First-principles data

Task: estimate the r²SCAN result for an O atom (bonded to 1 In and 3 Zn; 2.95 Å from the defect) at interstitial H (charge -1; as a hydroxyl; nearest metals Zn at 2.3 Å, Zn at 2.4 Å, Zn at 2.4 Å, In at 2.7 Å and Zn at 2.8 Å) in amorphous ternary oxide containing indium and zinc in a mole ratio of 1 to 3 (remark: such values missed their lab check; a learned potential made the glass; it may ionize in a larger cell; metals trap two of the electrons, and in HSE06 such forms are almost never as stable as charge +1; includes a lasting rearrangement of the glass; the sign means little, as η is near 1).
Answer: quadrupole coupling C_Q of ¹⁷O 2.67 MHz and field-gradient asymmetry η 0.98

Q: What does HSE06 on r2SCAN geometries give for an O atom (bonded to 1 In and 2 Ga; 3.43 Å from the defect) at an O vacancy holding one H (charge +1; as H on metal; the missing O was bonded to 3 Ga; nearest metals Ga at 1.8 Å, Ga at 2.0 Å, Ga at 2.5 Å, Ga at 3.4 Å and In at 3.6 Å) in amorphous In-Ga-Zn-O (In:Ga:Zn = 1:4:1) (remark: such values missed their lab check; a learned potential made the glass)?
A: The quadrupole coupling C_Q of ¹⁷O is 4.03 MHz.

Q: What does r2SCAN with semicore states give for an O atom (bonded to 3 Ga at 1.89 to 1.94 Å) in amorphous ternary oxide containing gallium and zinc in a mole ratio of 5 to 1 (defect-free, quenched sample 7) (remark: such values missed their lab check; a learned potential made the glass)?
A: The quadrupole coupling C_Q of ¹⁷O is 6.96 MHz.

Q: What does r²SCAN give for an O atom (bonded to 3 In and 1 Zn; 2.84 Å from the defect) at an O vacancy holding one H (charge -1; as H on metal; the missing O was bonded to 4 In; nearest metals In at 1.7 Å, In at 1.8 Å, In at 2.2 Å, In at 2.4 Å and Zn at 3.2 Å) in amorphous In-Ga-Zn-O (In:Ga:Zn = 5:1:3) (remark: such values missed their lab check; a learned potential made the glass; it may ionize in a larger cell; metals trap two of the electrons, and in HSE06 such forms are almost never as stable as charge +1)?
A: The quadrupole coupling C_Q of ¹⁷O is 2.65 MHz and the field-gradient asymmetry η is 0.33.

Task: estimate the HSE06 on r2SCAN geometries result for an O atom (bonded to 2 In and 2 Zn; 3.35 Å from the defect) at interstitial H (charge -1; as H on metal; nearest metals Zn at 1.7 Å, In at 2.1 Å, In at 3.0 Å, Zn at 3.3 Å and In at 3.9 Å) in amorphous ternary oxide containing indium and zinc in a mole ratio of 2 to 1 (remark: such values missed their lab check; a learned potential made the glass; usually not the lowest form at this charge).
Answer: quadrupole coupling C_Q of ¹⁷O 2.82 MHz

Task: estimate the HSE06 on r2SCAN geometries result for an O atom (bonded to 2 Ga and 2 Zn; 3.78 Å from the defect) at an O vacancy with one H 2.5 Å away (charge -1; as H on metal; the missing O was bonded to 2 In and 2 Zn; the metals nearest to the vacant site are In at 1.7 Å, Zn at 1.8 Å, In at 2.1 Å, Zn at 2.3 Å and Ga at 3.4 Å) in low-density amorphous InGaZnO<sub>4</sub> (5.24 g/cm³) (remark: such values missed their lab check; a learned potential made the glass; it may ionize in a larger cell; metals trap two of the electrons, and in HSE06 such forms are almost never as stable as charge +1).
Answer: quadrupole coupling C_Q of ¹⁷O -3.15 MHz

Task: estimate the r2SCAN with semicore states result for an O atom (bonded to 1 Ga and 3 Zn at 1.87 to 2.15 Å) in amorphous Ga-Zn oxide (Ga:Zn = 1:5) (defect-free, quenched sample 6) (remark: such values missed their lab check; a learned potential made the glass).
Answer: quadrupole coupling C_Q of ¹⁷O 1.92 MHz

Task: estimate the r²SCAN result for an O atom (bonded to 3 In and 1 Zn; 2.77 Å from the defect) at an O vacancy (charge +2; the missing O was bonded to 2 In, 1 Ga and 1 Zn; nearest metals Zn at 2.2 Å, Ga at 2.3 Å, In at 2.5 Å, In at 2.5 Å and Ga at 3.2 Å) in amorphous In-Ga-Zn-O (In:Ga:Zn = 4:1:1) (remark: such values missed their lab check; a learned potential made the glass; includes a lasting rearrangement of the glass).
Answer: quadrupole coupling C_Q of ¹⁷O 3.56 MHz and field-gradient asymmetry η 0.71